trigonal TlAl(SO4)2 (01-14) (#164), top layer 2 O, then O by r2SCAN -> filled surface-state level above Ev 0.33 eV, energy separation of unfilled surface states below the conduction-band bottom 3.71 eV, average surface stress (fxx + fyy)/2 (positive in tension) 0.5 N/m
Sr-åkermanite (Sr2MgSi2O7) (P-421m), (100) surface, ending in O over Sr by r2SCAN -> filled surface-state level above Ev 1.21 eV, energy separation of unfilled surface states below the conduction-band bottom 0.25 eV, average surface stress (fxx + fyy)/2 (positive in tension) 0.6 N/m
orthorhombic NaUO2(BO3) (#57), (010) slab, top layer O, then U by r2SCAN -> filled surface-state level above Ev 0.28 eV, average surface stress (fxx + fyy)/2 (positive in tension) 1.4 N/m
monoclinic K2NaTlO3 (001) (#14), top layer O, then 2 K by r2SCAN -> filled surface-state level above Ev 0.37 eV, average surface stress (fxx + fyy)/2 (positive in tension) -0.5 N/m
beta-Sr2SiO4 (10-1) (#14), top layer 2 O, then O by r2SCAN -> filled surface-state level above Ev 0.20 eV, energy separation of unfilled surface states below the conduction-band bottom 1.18 eV, average surface stress (fxx + fyy)/2 (positive in tension) -0.3 N/m
hexagonal La3CoGaS7 (10-10) (#173), top layer half a plane of Co, then S, S, LaS, LaS, GaS, La, S, S, S, S, La, GaS, LaS, LaS, S, S and 2 Co by r2SCAN -> filled surface-state level above Ev 0.34 eV, average surface stress (fxx + fyy)/2 (positive in tension) -0.1 N/m
GaMoF6 (R-3), (0001) surface, ending in half a plane of Ga over 3 F by r2SCAN+U -> filled surface-state level above Ev 0.78 eV, energy separation of unfilled surface states below the conduction-band bottom 1.94 eV, average surface stress (fxx + fyy)/2 (positive in tension) 0.2 N/m
hexagonal NH4In(HPO3)2 (10-10) (#186), top layer O, then HP (out of NH2InP), 2 O, 2 H, NHIn (out of NH2InP), O, 2 O, H and H2P2 by r2SCAN+rVV10 -> filled surface-state level above Ev 1.89 eV, energy separation of unfilled surface states below the conduction-band bottom 0.45 eV, average surface stress (fxx + fyy)/2 (positive in tension) 0.9 N/m
Sr6BiAl(BO3)6 (R-3), (10-11) surface, ending in half a plane of AlO2 over O by r2SCAN -> filled surface-state level above Ev 1.16 eV, energy separation of unfilled surface states below the conduction-band bottom 1.00 eV, average surface stress (fxx + fyy)/2 (positive in tension) -0.1 N/m
orthorhombic Ta2O5 (102) (#51), top layer half a plane of TaO, then O by r2SCAN -> filled surface-state level above Ev 0.97 eV, energy separation of unfilled surface states below the conduction-band bottom 0.55 eV, average surface stress (fxx + fyy)/2 (positive in tension) 4.0 N/m
orthorhombic BaLaCuO3 (100) (#63), top layer BaLaCuO3, then BaLaCuO3 by r2SCAN -> filled surface-state level above Ev 0.68 eV, energy separation of unfilled surface states below the conduction-band bottom 0.53 eV, average surface stress (fxx + fyy)/2 (positive in tension) 0.4 N/m
orthorhombic Ba4FeTaO8 (010) (#65), top layer Ba2O2, then FeTaO4 by r2SCAN+U -> filled surface-state level above Ev 0.13 eV, average surface stress (fxx + fyy)/2 (positive in tension) 1.4 N/m
monoclinic KNdW2O8 (11-1) (#12), top layer O, then O, O and WO2 by r2SCAN (remark: 4f levels left out) -> filled surface-state level above Ev 0.27 eV, average surface stress (fxx + fyy)/2 (positive in tension) 1.0 N/m
cordierite (Mg2Al4Si5O18), (111) slab, top layer half a plane of O, then O and Mg by r2SCAN -> filled surface-state level above Ev 1.34 eV, energy separation of unfilled surface states below the conduction-band bottom 0.45 eV, average surface stress (fxx + fyy)/2 (positive in tension) 1.9 N/m
Ge(TeO3)2 (P21/c), (001) surface, ending in half a plane of O over half a plane of Ge, half a plane of O and O by r2SCAN -> filled surface-state level above Ev 0.79 eV, energy separation of unfilled surface states below the conduction-band bottom 0.81 eV, average surface stress (fxx + fyy)/2 (positive in tension) -0.2 N/m
trigonal SrPdTeO6 (11-20) (#149), top layer half a plane of O, then half a plane of O and O by r2SCAN -> filled surface-state level above Ev 0.27 eV, energy separation of unfilled surface states below the conduction-band bottom 1.43 eV, average surface stress (fxx + fyy)/2 (positive in tension) -0.1 N/m